DFT results

When single Mn atom on free-standing ML 1T-PtS₂ with a top-bottom S vacancy pair at the shortest possible separation (initial adsorption site, periodic layer of 46 atoms per supercell) is calculated with r2SCAN+rVV10, the HOMO energy referenced to vacuum at the atom-bearing face is -5.87 eV and the absolute LUMO level on the vacuum scale, atom side is -4.93 eV. When Na single atom on suspended monolayer h-BN containing a four-atom vacancy cluster (N + 3 nearest neighbours) (initial adsorption site, periodic layer of 68 atoms per supercell) is calculated with HSE06+rVV10 on r2SCAN+rVV10 geometries, the HOMO energy referenced to vacuum at the atom-bearing face is -6.39 eV and the absolute LUMO level on the vacuum scale, atom side is -4.87 eV. When one Sb atom on free-standing monolayer 1H-WSe2 with two neighbouring Se vacancies in the upper face (where it lands from above, in a periodic sheet of 79 atoms) is calculated with HSE06+rVV10 on r2SCAN+rVV10 geometries, the HOMO energy referenced to vacuum at the atom-bearing face is -5.56 eV and the absolute LUMO level on the vacuum scale, atom side is -5.01 eV. We ran r2SCAN+rVV10 on single In atom on freestanding 1H-MoS₂ monolayer with one S vacancy in the top S layer (deposited from above, final relaxed position, 80 atoms in the periodic sheet) and found that its HOMO energy referenced to vacuum at the atom-bearing face is -5.26 eV and its absolute LUMO level on the vacuum scale, atom side is -4.73 eV. When one V atom on free-standing monolayer 1H-WS2 with a vacancy of one W and all its six S neighbours (where it lands, in a periodic sheet of 74 atoms) is calculated with r2SCAN+rVV10, the HOMO energy referenced to vacuum at the atom-bearing face is -5.73 eV and the absolute LUMO level on the vacuum scale, atom side is -5.46 eV. When lone bismuth adatom on suspended monolayer 1H-MoS₂ with a molybdenum monovacancy (initial adsorption site, periodic layer of 80 atoms per supercell) is calculated with HSE06+rVV10 on r2SCAN+rVV10 geometries, the HOMO energy referenced to vacuum at the atom-bearing face is -5.57 eV and the absolute LUMO level on the vacuum scale, atom side is -4.55 eV. We ran r2SCAN+rVV10 on isolated vanadium atom on a free-standing hexagonal BN monolayer with a single nitrogen vacancy (deposited from above, final relaxed position, 71 atoms in the periodic sheet) and found that its HOMO energy referenced to vacuum at the atom-bearing face is -3.69 eV and its absolute LUMO level on the vacuum scale, atom side is -2.23 eV. When isolated iron atom on a free-standing hexagonal BN monolayer with a single boron vacancy (initial adsorption site, periodic layer of 71 atoms per supercell) is calculated with HSE06+rVV10 on r2SCAN+rVV10 geometries, the HOMO energy referenced to vacuum at the atom-bearing face is -6.06 eV and the absolute LUMO level on the vacuum scale, atom side is -2.94 eV.